Simulation summary

DFT-PBE gives Co4GePt in P-6m2 an average DOS within approximately ±0.2 eV of the Fermi level of 1.198 states/eV per atom, a degree of spin polarisation around EF of -56.52 % and a highest spin moment of any atom of 1.710 Bohr magnetons. DFT-PBEsol gives ZrVN2 in P4/mmm (+2.25% uniaxial strain along [110]) an average DOS within approximately ±0.2 eV of the Fermi level of 0.752 states/eV per atom, a Fermi-surface average of vF of 4.073 10⁵ m/s, a degree of spin polarisation around EF of 38.03 %, a highest spin moment of any atom of 0.832 Bohr magnetons, a strain energy per atom of 7.824 meV per atom and a tension-positive uniaxial stress of 10.35 GPa. DFT-PBE gives hexagonal As1 Zr1 in P6₃/mmc (started as wurtzite) an average DOS within approximately ±0.2 eV of the Fermi level of 0.730 states/eV per atom, a Fermi-surface average of vF of 4.249 10⁵ m/s and a total energy with respect to the P63/mmc structure of 312.1 meV per atom. DFT-PBEsol predicts that Fe4Co3Pd in P4/mmm has an average DOS within approximately ±0.2 eV of the Fermi level of 0.677 states/eV per atom, a degree of spin polarisation around EF of -57.09 % and a highest spin moment of any atom of 2.817 Bohr magnetons. rSCAN predicts that δ-WN in P6̄m2 (on the lattice of WC) has an average DOS within approximately ±0.2 eV of the Fermi level of 0.495 states/eV per atom and a Fermi-surface average of vF of 7.114 10⁵ m/s. DFT (LDA) predicts that rhombohedral Ir1 Pt1 in R3̄m has an average DOS within approximately ±0.2 eV of the Fermi level of 1.352 states/eV per atom and a Fermi-surface average of vF of 4.817 10⁵ m/s. AM05 gives monoclinic C4 Nb1 Ta2 Ti1 in C2/m an average DOS within approximately ±0.2 eV of the Fermi level of 0.328 states/eV per atom. optB88-vdW predicts that D022 VPt₃ has an average DOS within approximately ±0.2 eV of the Fermi level of 0.890 states/eV per atom, a Fermi-surface average of vF of 3.202 10⁵ m/s, a degree of spin polarisation around EF of 31.25 % and a highest spin moment of any atom of 0.625 Bohr magnetons. In experiments on VPt3 (phase not stated), the ordered moment is 1 μB (for V, 1.7 K, atomically ordered). DFT-r2SCAN gives rhombohedral Al1 C1 Nb1 Si1 in R3m (on the lattice of VNbCSi) an average DOS within approximately ±0.2 eV of the Fermi level of 0.271 states/eV per atom and a Fermi-surface average of vF of 6.175 10⁵ m/s. PBEsol+U gives trigonal Cd2 Mg1 O4 Sn1 in P3m1 (on the lattice of MgCd2ZnO4) an average DOS within approximately ±0.2 eV of the Fermi level of 0.108 states/eV per atom. DFT-PBEsol gives YGaSb2 in C2221 (on the lattice of LaGaSb2) (remark: doubtful) an average DOS within approximately ±0.2 eV of the Fermi level of 0.223 states/eV per atom. DFT-PBEsol predicts that B2 ScRu in Pm3̄m (+3% biaxial strain in the (111) plane) has an average DOS within approximately ±0.2 eV of the Fermi level of 0.934 states/eV per atom, a Fermi-surface average of vF of 4.967 10⁵ m/s, a strain energy per atom of 18.15 meV per atom and a mean in-plane normal stress in the tension-positive convention of 5.979 GPa. DFT-PBEsol gives monoclinic ordered W₀.₂₅Mo₀.₇₅N in P2/m (+1.2% biaxial strain in the (010) plane) an average DOS within approximately ±0.2 eV of the Fermi level of 0.470 states/eV per atom, a strain energy per atom of 6.959 meV per atom and a mean in-plane normal stress in the tension-positive convention of 9.108 GPa. DFT-PBE gives an isolated sheet of Se4 Ti1 W1 an average DOS within approximately ±0.2 eV of the Fermi level of 0.515 states/eV per atom. DFT-PBEsol predicts that SnGe3 in R3m (-1% uniaxial strain along [11-20]) has an average DOS within approximately ±0.2 eV of the Fermi level of 0.064 states/eV per atom, a strain energy per atom of 0.721 meV per atom and a tension-positive uniaxial stress of -0.882 GPa. DFT (LDA) predicts that cubic In2 Li1 Pt1 in Fm3̄m has an average DOS within approximately ±0.2 eV of the Fermi level of 0.246 states/eV per atom and a Fermi-surface average of vF of 10.88 10⁵ m/s. rSCAN gives rhombohedral C1 Si1 V2 in R3̄m (remark: doubtful: the average over energy may be far from the value at the Fermi level itself, and can even change the other way) an average DOS within approximately ±0.2 eV of the Fermi level of 0.933 states/eV per atom. DFT (LDA) predicts that orthorhombic Bi2 Sr1 in Cmcm (on the lattice of CaBi2) (remark: doubtful) has an average DOS within approximately ±0.2 eV of the Fermi level of 0.381 states/eV per atom. DFT (LDA) gives hexagonal B1 N2 Sb1 in P6̄m2 an average DOS within approximately ±0.2 eV of the Fermi level of 0.480 states/eV per atom and a Fermi-surface average of vF of 5.368 10⁵ m/s. r²SCAN+rVV10 predicts that trigonal Ta1 Te4 Zr1 in P3̄m1 has an average DOS within approximately ±0.2 eV of the Fermi level of 0.519 states/eV per atom. AM05 predicts that hexagonal B2 Mo1 in P6₃/mmc has an average DOS within approximately ±0.2 eV of the Fermi level of 0.205 states/eV per atom. DFT-PBEsol predicts that tetragonal Cu1 Ge2 Sr1 Zn1 in I4̄m2 (+1.5% biaxial strain in the (001) plane) has an average DOS within approximately ±0.2 eV of the Fermi level of 0.252 states/eV per atom and a strain energy per atom of 2.821 meV per atom. DFT-PBEsol predicts that trigonal C1 N1 Ti1 W1 in P3m1 (-3% uniaxial strain along [0001], other dimensions held) has an average DOS within approximately ±0.2 eV of the Fermi level of 0.520 states/eV per atom, a Fermi-surface average of vF of 2.456 10⁵ m/s, a highest spin moment of any atom of 0.001 Bohr magnetons, a strain energy per atom of 23.55 meV per atom and a tension-positive uniaxial stress of -25.95 GPa. DFT (LDA) gives hexagonal Ge1 Ru1 Sc1 in P6̄2m an average DOS within approximately ±0.2 eV of the Fermi level of 0.305 states/eV per atom. DFT-PBEsol predicts that tetragonal N2 Ta1 Ti1 in P4/mmm (+2.4% biaxial strain in the (001) plane, other dimensions held) has an average DOS within approximately ±0.2 eV of the Fermi level of 0.436 states/eV per atom and a Fermi-surface average of vF of 8.465 10⁵ m/s. DFT-PBEsol gives orthorhombic Si2 Ti1 W1 in Imm2 (+1% uniaxial strain along [001], other dimensions held) an average DOS within approximately ±0.2 eV of the Fermi level of 0.374 states/eV per atom, a Fermi-surface average of vF of 5.012 10⁵ m/s, a strain energy per atom of 0.952 meV per atom and a tension-positive uniaxial stress of 2.348 GPa. DFT-r2SCAN predicts that cubic Ag1 Cu2 Sn1 in Fm3̄m (+2.25% biaxial strain in the (001) plane, other dimensions held) has an average DOS within approximately ±0.2 eV of the Fermi level of 0.216 states/eV per atom, a Fermi-surface average of vF of 12.50 10⁵ m/s, a strain energy per atom of 10.22 meV per atom and a mean in-plane normal stress in the tension-positive convention of 4.599 GPa. DFT-PBEsol gives monoclinic Co1 Fe5 Ni4 in C2/m (+6.75% shear strain between [010] and [001]) an average DOS within approximately ±0.2 eV of the Fermi level of 0.829 states/eV per atom, a degree of spin polarisation around EF of -52.85 % and a highest spin moment of any atom of 2.646 Bohr magnetons. DFT (LDA) predicts that L12 PdCu₃ in Pm3̄m (+2% biaxial strain in the (001) plane, other dimensions held) has an average DOS within approximately ±0.2 eV of the Fermi level of 0.377 states/eV per atom, a Fermi-surface average of vF of 6.908 10⁵ m/s, a strain energy per atom of 9.747 meV per atom and a mean in-plane normal stress in the tension-positive convention of 7.476 GPa. DFT-PBEsol gives an isolated sheet of Sn1 Te4 Zr1 an average DOS within approximately ±0.2 eV of the Fermi level of 0.355 states/eV per atom. DFT-r2SCAN gives an isolated sheet of Mo1 S4 Ta1 (on the lattice of TaMoSe4) an average DOS within approximately ±0.2 eV of the Fermi level of 0.343 states/eV per atom. DFT-PBEsol gives tetragonal Ir1 La1 O4 Rb1 in I4mm an average DOS within approximately ±0.2 eV of the Fermi level of 0.578 states/eV per atom.